First-principles data

compound, case, theory, remark, ¹⁷O QCC (C_Q) [MHz], asymmetry parameter of the nuclear quadrupole interaction
amorphous ternary oxide containing gallium and zinc in a mole ratio of 5 to 1, "O atom (bonded to 3 Ga; 2.90 Å from the defect) at an O vacancy holding one H (charge +1; as H on metal; the missing O was bonded to 3 Ga; nearest metals Ga at 1.8 Å, Ga at 2.3 Å, Ga at 3.1 Å, Zn at 3.1 Å and Ga at 3.5 Å)", r2SCAN meta-GGA, such values missed their lab check; a learned potential made the glass, 5.73, 0.19